Calculated properties

HSE06 gives TaRh₂Ga [I4/mmm] a D(E) averaged from about 0.2 eV below to about 0.2 eV above EF of 0.126 states/eV per atom, a GH of 100.8 GPa, a Young's modulus (Voigt–Reuss–Hill average) of 266.4 GPa, a C11 of 323.5 GPa, a C12 of 221.0 GPa and a C13 of 184.4 GPa.
PBEsol predicts that B1 InSe (+0.75% biaxial strain in the (001) plane) has a D(E) averaged from about 0.2 eV below to about 0.2 eV above EF of 0.486 states/eV per atom and a ⟨vF⟩ of 8.658 10⁵ m/s.